Within r²SCAN+rVV10, CH4 on O-precovered Ru(0001) (quarter monolayer, hcp hollows, 2×2 periodicity) (coverage 0.99 per nm², intact) is found to have a Bader charge on the adsorbate (net, positive for electron loss) of 0.03 e and a Φ(with adsorbate) − Φ(without adsorbate) of -0.37 eV.
CHCCHCHCC adsorbed on the Mo(110) surface was studied in rev-vdW-DF2, where its Bader charge on the adsorbate (net) equals -2.37 e, its adsorption-induced work function change at a coverage of one adsorbate per 1.12 nm² equals -0.35 eV and its highest unscaled harmonic adsorbate frequency ω_max equals 3048 1/cm.
Within r²SCAN+rVV10, H2S on α-cristobalite SiO2 (101) with 4.9 Cl per square nanometre (coverage 0.61 per nm², intact) is found to have a Bader charge on the adsorbate (net, positive for electron loss) of 0.01 e and an adsorbate-induced shift of the vacuum level of 0.02 eV.
trifluoroacetylacetone (enol) adsorbed on Ir(111), with a quarter layer of O in fcc hollows (2×2) (coverage 0.98 per nm², intact) was studied in r²SCAN+rVV10 (remark: a bond of the surface opens), where its Bader charge on the adsorbate (net, positive for electron loss) equals 0.38 e and its Φ(with adsorbate) − Φ(without adsorbate) equals -0.57 eV.